Calculated properties

r2SCAN+rVV10 shifted to the HSE06 gap run on C26H32CaN2O14P2 (P-1) finished: long-wavelength index of refraction = 1.74, clamped-ion dielectric permittivity ε(∞) = 3.01, real refractive index (589 nm) = 1.78, Δn(λ → ∞) = 0.330, double refraction for 589 nm light = 0.379, Vd = 22
r²SCAN run on ScZrMn4 (F-43m) finished: reflectivity (450 nm) = 52 %, reflectivity (550 nm) = 52 %, reflectivity (633 nm) = 56 %, reflectivity (650 nm) = 56 %
r²SCAN run on Ca2In3Sn4 (C2/m) finished: bulk resistivity times mean free path along the axis where the product is largest = 19.5 ×10⁻¹⁶ Ω m²
r²SCAN run on Ta3Mo (Cmmm) finished: optical absorption per unit volume of a small spherical particle in water between 400 and 700 nm = 14 μm²/μm³, optical absorption per unit volume of a small spherical particle in water between 700 and 1350 nm = 5.1 μm²/μm³
r²SCAN run on BaLa2FeS5 (I4/mcm) finished: highest spin moment in any atom-centred sphere = 3.24 Bohr magnetons
r2SCAN+rVV10 run on K3Sc3SnSe8 (R-3m) finished: ΔE_hull = 10 meV/atom, atomization energy per atom = 4.29 eV/atom, D_calc = 4.07 g/cm^3, heat of formation with spin-orbit effects included = -1.590 eV/atom
r2SCAN+U run on SrMn6O12 (C2/m) finished: elastic stiffness constant C46 = 9.5 GPa
r²SCAN run on TlPdF6 (P-1) finished: Neel temperature = 12 K, mean-field critical temperature = 16 K, TCW = -12 K, width of the magnon spectrum = 9.4 meV, highest magnon speed = 5.7 km s⁻¹, velocity of the slowest spin waves = 2.2 km s⁻¹
r²SCAN run on Y6GeSe3S2 (C2/m) finished: PDOS(EF) of yttrium 4d orbitals per eV per atom of Y = 0.59, PDOS(EF) of germanium 4s orbitals per eV per atom of Ge = 0.005, PDOS(EF) of germanium 4p orbitals per eV per atom of Ge = 0.11, PDOS(EF) of selenium 4p orbitals per eV per atom of Se = 0.076, PDOS(EF) of sulfur 3p orbitals per eV per atom of S = 0.047
r²SCAN run on Y2Al3 (Immm) finished: volume per atom = 22.8 A^3/atom
r2SCAN+U run on CsHg2UI6 (R-3) finished: splitting between the top valence band and the next same-spin band = 0.00 eV
r²SCAN run on HfTiO4 (Cmmm) finished: cohesive energy including spin-orbit coupling = 7.17 eV/atom
r²SCAN run on MgNi12B5 (Immm) finished: interband part of Im ε(ω) at a photon energy of 3 eV = 11, interband part of Im ε(ω) at a photon energy of 5 eV = 7.2
r²SCAN run on CaGaGe (C2/m) finished: shortest Ga–Ge bond length = 2.57 angstrom, shortest Ca–Ge bond length = 2.97 angstrom
r2SCAN+rVV10 run on CHKN4O (P21/c) finished: shear modulus μ = 9.9 GPa, Young's modulus (Y) = 24.9 GPa, Poisson's coefficient ν = 0.26, D_calc = 2.10 g/cm^3, incompressibility K = 12.4 GPa, universal anisotropy index (5G_V/GR + KV/KR − 6) = 7.2
r2SCAN+rVV10 run on Tm5Sb3 (P63/mcm) (remark: 4f levels left out) finished: theoretical VBM–CBM gap = 0.00 eV
r2SCAN+U run on CsRb2UCl6 (P21/c) finished: magnetic moment at the U site = 2.72 Bohr magnetons
r²SCAN run on BaInF6 (P2/c) finished: zz component of the Ba electric-field-gradient tensor in its principal axis system = 7.42 ×10²¹ V/m², electric field gradient asymmetry η at the barium nucleus = 0.44, magnitude of the Ba quadrupole coupling constant = 42.3 MHz, highest Ba NQR frequency = 21.8 MHz, zz component of the In electric-field-gradient tensor in its principal axis system = -10.7 ×10²¹ V/m², electric field gradient asymmetry η at the indium nucleus = 0.11
r2SCAN+rVV10 run on C10H13NaO9 (P-1) finished: mean net atomic charge of Na from Bader analysis = 0.90 e, mean net atomic charge of H from Bader analysis = 0.31 e, mean net atomic charge of C from Bader analysis = 0.65 e, mean net atomic charge of O from Bader analysis = -1.26 e
r2SCAN+rVV10 run on Pb5Te4S (R-3m) finished: ΔE_hull = 14 meV/atom, atomization energy per atom = 3.37 eV/atom, D_calc = 8.09 g/cm^3, heat of formation with spin-orbit effects included = -0.419 eV/atom
r²SCAN run on BiPdSbO6 (P-31c) finished: magnitude of the Sb quadrupole coupling constant = 75.5 MHz, highest Sb NQR frequency = 22.6 MHz, zz component of the O electric-field-gradient tensor in its principal axis system = -12.7 ×10²¹ V/m², electric field gradient asymmetry η at the oxygen nucleus = 0.38, magnitude of the O quadrupole coupling constant = 7.89 MHz, highest O NQR frequency = 2.30 MHz
r²SCAN run on RbK2GdNb2O8 (P-3m1) finished: number of 4f electrons per gadolinium atom in filled states = 7.1, centroid of the occupied Gd 4f PDOS (E_VBM = 0) = -1.69 eV, number of 4d electrons per niobium atom in filled states = 2.7, centroid of the occupied Nb 4d PDOS (E_VBM = 0) = -2.55 eV, number of 2p electrons per oxygen atom in filled states = 4.9, centroid of the occupied O 2p PDOS (E_VBM = 0) = -1.39 eV
r²SCAN run on o-ZrRuP finished: optical absorption per unit volume of a small spherical particle in water between 400 and 700 nm = 11 μm²/μm³, optical absorption per unit volume of a small spherical particle in water between 700 and 1350 nm = 3.2 μm²/μm³
GW (G0W0@r2SCAN) run on AgTeO3 (P21/m) finished: theoretical smallest valence-to-conduction band separation at the same k-point = 3.04 eV, QP renormalization factor Z_VBM = 0.75, CBM quasiparticle weight Z = 0.79, theoretical E_gap with SO coupling = 2.84 eV, theoretical smallest same-k valence-to-conduction gap with SOC = 3.01 eV
r2SCAN+U run on SrCr(PO4)2 (C2/m) finished: magnetic moment at the Cr site = 1.78 Bohr magnetons
r²SCAN run on Ca2RhGa (P21/m) finished: mean net atomic charge of Ca from Bader analysis = 1.33 e, mean net atomic charge of Rh from Bader analysis = -1.86 e, mean net atomic charge of Ga from Bader analysis = -0.79 e
r2SCAN+U shifted to the HSE06 gap run on Ni2Co(PO4)2 (P21) finished: refractive index for 589 nm light polarised at an angle of 39° to the a-axis = 1.74, RI at 589 nm (38° from the c axis) = 1.79, refractive index along the b axis at 589 nm = 1.80
r2SCAN+U run on Ni5(PO4)2(P2O7)2 (P21/c) finished: ΔEf = -1.90 eV/atom
r²SCAN run on Fe2Pt8In (C2/m) finished: ΔEf = -0.30 eV/atom
r²SCAN run on ScGa5Al (P4/mmm) finished: interband part of Im ε(ω) at a photon energy of 0.5 eV = 109, interband part of Im ε(ω) at a photon energy of 0.75 eV = 73, interband part of Im ε(ω) at a photon energy of 1 eV = 54, interband part of Im ε(ω) at a photon energy of 1.25 eV = 45, interband part of Im ε(ω) at a photon energy of 1.5 eV = 34, interband part of Im ε(ω) at a photon energy of 2 eV = 21
r²SCAN run on La6Ag2Au (P-3m1) finished: bare plasma frequency ωpl = 3.16 eV, root-mean-square Fermi velocity = 3.49 ×10⁵ m/s, ρλ = 18.4 ×10⁻¹⁶ Ω m², minimum plasma energy ħω_p = 3.02 eV, maximum plasma frequency = 3.23 eV, figure of merit ρλ along the optimal transport axis = 17.2 ×10⁻¹⁶ Ω m²
r²SCAN run on Ba4ZrTi3O12 (I4mm) finished: electron effective mass = 0.73 m_e